Compound; Case; Method; Remark; net GPC (Ir, 300 °C) [atoms/nm²]; net GPC (Ir, 400 °C) [atoms/nm²]
thermal ALD of iridium on (211)-oriented iridium by sequential exposure to Ir(C2H4)2(acetylacetonate) and H2O; doses: 10 Pa for 2 s then 100 Pa for 10 s, with 5 s purges, acac: acetylacetonate; a mean-field microkinetic model on optB88-vdW//rev-vdW-DF2 (worse than guessing on published processes); "this model missed its lab check; every site acts as a step edge in the model; the model has no sink for the precursor's carbon, so any that stays limits growth; self-limited growth"; 2.7; 2.8